* 4H-silicon carbide, S dopant on a C site adjacent to a C monovacancy, 4H host, defect with charge +1 and Cs point-group symmetry: PBEsol at r2SCAN's lattice mean distance from S to 3 Si neighbours (for the defect's S) 2.165 Å